barium yttrium silver telluride (BaYAgTe$_{3}$) (Cmcm), N at the Te position (N$_{\mathrm{Te}}$), 4c site (0, 0.08, 0.25); HSE06 hybrid DFT; trap level E$_{t}$ − E$_{v}$ (−/0) 0.02 eV; trap depth E$_{c}$ − E$_{t}$ (−/0) 1.34 eV